| Compound | System | Functional | Remark | Standard electrode potential vs SHE [V] |
|---|---|---|---|---|
| half-reaction [As(C2O4)(OH)4]⁻(aq) + 2 H⁺(aq) + 2 e⁻ → [As(C2O4)(OH)2]⁻(aq) + 2 H2O | ligand, in any protonation state: oxalate | r2SCAN-D4/SMD//B3LYP-D4 with 12 explicit outer waters | the method's mean absolute error on like measurements is 0.30 V | 0.41 |
| the aqueous half-reaction [Ce(C5H7O2)(H2O)6]³⁺ + e⁻ ⇌ [Ce(C5H7O2)(H2O)6]²⁺ | ligand, in any protonation state: acetylacetonate | ωB97M-V/SMD//B3LYP-D4 with 12 explicit outer waters | the method's mean absolute error on like measurements is 0.19 V | 1.70 |
| aqueous half-reaction [VOF(OH)2] + 2 H2O + H⁺ + e⁻ ⇌ [VOF(OH)(H2O)3] | - | LC-ωPBE-D3(BJ)/SMD//B3LYP-D4 with no outer waters | the same calculation in ωB97M-V/SMD missed its lab check; the method's mean absolute error on like measurements is 0.44 V | 0.57 |
| the aqueous half-reaction [CrF3(H2O)3] + e⁻ ⇌ [CrF3(H2O)2]⁻ + H2O | - | PBE0-D3(BJ)/SMD//B3LYP-D4 with no outer waters and a literature proton hydration energy | the same calculation in ωB97M-V/SMD missed its lab check; the method's mean absolute error on like measurements is 0.38 V; a structure keeps a stray imaginary mode | -0.82 |
| the aqueous half-reaction [GeF3(OH)2]⁻ + 2 H⁺ + 2 e⁻ ⇌ [GeF3]⁻ + 2 H2O | - | PBE0-D3(BJ)/SMD//B3LYP-D4 with 12 explicit outer waters | the method's mean absolute error on like measurements is 0.19 V | -0.09 |
| the aqueous half-reaction [Cu(C3H6NO2)(H2O)4]⁺ + e⁻ ⇌ [Cu(C3H6NO2)(H2O)] + 3 H2O | ligand, in any protonation state: β-alaninate | ωB97M-V/SMD//B3LYP-D4 with 12 explicit outer waters | the method's mean absolute error on like measurements is 0.19 V | -0.06 |
| redox couple [TiF3(OH)(H2O)2] + H⁺ + e⁻ ⇌ [TiF3(H2O)3] (aq) | - | PBE0-D3(BJ)/SMD//B3LYP-D4 with no outer waters | the same calculation in ωB97M-V/SMD missed its lab check; the method's mean absolute error on like measurements is 0.38 V | -0.24 |
| one-electron reduction of aqueous [Cu(C5H8NO2)(H2O)4]⁺ to neutral [Cu(C5H8NO2)(H2O)] with release of 3 H2O | ligand, in any protonation state: L-prolinate | LC-ωPBE-D3(BJ)/SMD//B3LYP-D4 with no outer waters and a literature proton hydration energy | the same calculation in ωB97M-V/SMD missed its lab check; the method's mean absolute error on like measurements is 0.44 V | 0.32 |
| aqueous reduction [VOF(OH)(H2O)3] + e⁻ → [VF(OH)3(H2O)]⁻ + H2O | - | PBE0-D3(BJ)/SMD//B3LYP-D4 with no outer waters and a literature proton hydration energy | the same calculation in ωB97M-V/SMD missed its lab check; the method's mean absolute error on like measurements is 0.38 V | -0.08 |
| half-reaction [TiOCl2(OH)(H2O)2]⁻(aq) + e⁻ ⇌ [TiCl2(OH)3(H2O)]²⁻(aq) | - | PBE0-D3(BJ)/SMD//B3LYP-D4 with 12 explicit outer waters | the method's mean absolute error on like measurements is 0.19 V | -0.62 |
| aqueous reduction reaction [GeF2(OH)4]²⁻ + 2 H⁺ + 2 e⁻ ⟶ [GeOF2]²⁻ + 3 H2O | - | PBE0-D3(BJ)/SMD//B3LYP-D4 with 12 explicit outer waters | the method's mean absolute error on like measurements is 0.19 V | -0.26 |
| the aqueous half-reaction [Sn(C2O4)(OH)3(H2O)]⁻ + 2 H⁺ + 2 e⁻ ⇌ [Sn(C2O4)(OH)]⁻ + 3 H2O | ligand, in any protonation state: oxalate | ωB97M-V/C-PCM//B3LYP-D4 with no outer waters | the same calculation in ωB97M-V/SMD missed its lab check | 0.26 |